Si(100)-(2×1):H with one H per dimer atom, etch step (*O)(*Si)(*SiH)SiF + HF(g) + H2O(g) → (*O)(*SiH)SiF2 + *SiH + H2O(g) (HF breaking the Si-Si back bond, with H2O as the proton's relay; O inserted in one of its back bonds), 1.18 nm² surface cell by r²SCAN+rVV10 (remark: this method missed its lab check on barriers; a higher saddle may lie on the way; the saddle covers only a later part of the step) -> E$_{act}$ (adsorbed reactants → TS) 0.93 eV, saddle-point energy relative to the separated-reactant asymptote -0.01 eV
amorphous SiO2 with 4.1 Si-CH3 per nm², reaction aniline → NHPh* + H* (by N-H scission, opening one of the surface's Si-O bonds), 1.45 nm² cell by rev-vdW-DF2//r²SCAN+rVV10 (remark: r2SCAN+rVV10 missed its lab check on barriers; may include the release of crowding strain; one patch of a glass that a learned potential made; the saddle covers only part of the step; the slab may have a lower form) -> surface reaction barrier starting from the adsorbed state 1.28 eV, ΔE‡ relative to the separated reactants 0.52 eV
β-Si3N4(0001) with 6.0 NH2 and 6.0 NH per nm², reaction N-H* + W(NtBu)2(NMe2)2 → N-W(NtBu)2(NMe2)* + HNMe2 (first ligand exchange), 1.50 nm² cell by ωB97M-V//r²SCAN+rVV10 (remark: r2SCAN+rVV10 missed its lab check on barriers) -> barrier height referenced to the adsorbed state 1.00 eV, ΔE$_{TS}$ with reactants at infinite separation as reference 0.10 eV, barrier for the back reaction of the adsorbed products 0.84 eV, overall barrier height, largest energy difference between any state and a later, higher one, counting desorption 1.00 eV
otherwise clean Si(001)-(2×1) with a Ge top layer, reaction SiH2* → SiH* + H* (decomposition of an adsorbed fragment; the group's H moves to a surface Ge atom that is bonded to its site) bridging neighbouring atoms of two dimers in one row (Ge and Ge), 2.36 nm² surface cell by RPBE//r²SCAN+rVV10 (remark: r2SCAN+rVV10 missed its lab check on barriers; the reference surface relaxed to a lower form) -> activation energy 1.21 eV, backward reaction barrier 0.76 eV
Ge(100)-(2×1):Cl with one Cl per dimer atom, etch step (*Ge)2(*GeCl)GeCl + H2O(g) → (*Ge)2(*GeCl)Ge(OH) + HCl(g) (H2O replacing Cl), 1.28 nm² surface cell by r²SCAN+rVV10 (remark: this method missed its lab check on barriers) -> E$_{act}$ (adsorbed reactants → TS) 0.87 eV, saddle-point energy relative to the separated-reactant asymptote 0.28 eV, transition-state energy relative to the adsorbed products 0.03 eV, overall activation barrier including desorption (largest uphill energy difference from any state to a later one) 1.14 eV
amorphous Al$_{2}$O$_{3}$ with 7.2 OH/nm², reaction C4H7O2* + H* → C3H8 + CO2* at a full inhibitor layer of butanoic acid (bound by nPrCOOH + OH* → C4H7O2* + H2O; 4.5 per nm²), 1.11 nm² supercell by ωB97M-V//r²SCAN+rVV10 (remark: r2SCAN+rVV10 missed its lab check on layers' densities and losses; one patch of a glass that a learned potential made; the slab has a lower form) -> activation barrier 2.90 eV
amorphous HfO2 with 6.7 OH per nm², reaction O-[C5H13O2Si]* + Hf(OtBu)4 → O-Hf(OtBu)3* + [C5H13O2Si]OtBu* (Hf(OtBu)4 = tetrakis(tert-butoxo)hafnium) at a full inhibitor layer of trimethoxy(propyl)silane (bound by Si(nPr)(OMe)3 + H* → SiC5H13O2* + CH4O; 2.5 per nm²), 1.19 nm² cell by optB88-vdW//r²SCAN+rVV10 (remark: not checked against measurements; a higher saddle may lie on the way; an unconfirmed saddle; crowded by its periodic images; one patch of a glass that a learned potential made) -> surface reaction barrier starting from the adsorbed state 3.19 eV
Ru (0001), bare, reaction thiophene → C4H3S* + H* (by C-H scission), 1.01 nm² supercell by optB88-vdW//r²SCAN+rVV10 (remark: r2SCAN+rVV10 missed its lab check on barriers) -> surface reaction barrier starting from the adsorbed state 0.90 eV, ΔE‡ relative to the separated reactants -1.54 eV
hydroxylated monoclinic ZrO$_{2}$(001) surface with a bridging OH density of 7.5 nm⁻², reaction O-H* + SiMe3(NMe2) → O-SiMe3* + HNMe2 (first ligand exchange), 1.07 nm² surface cell by RPBE//r²SCAN+rVV10 (remark: r2SCAN+rVV10 missed its lab check on barriers) -> barrier height referenced to the adsorbed state 1.26 eV, ΔE$_{TS}$ with reactants at infinite separation as reference 1.53 eV, barrier for the back reaction of the adsorbed products 1.66 eV, overall barrier height, largest energy difference between any state and a later, higher one, counting desorption 1.53 eV
Mo (110), bare, reaction CF3COOH → C2OF3* + O* + H* (in which further bonds part too), 1.12 nm² supercell by RPBE//r²SCAN+rVV10 (remark: r2SCAN+rVV10 missed its lab check on barriers) -> surface reaction barrier starting from the adsorbed state 0.64 eV, ΔE‡ relative to the separated reactants -0.20 eV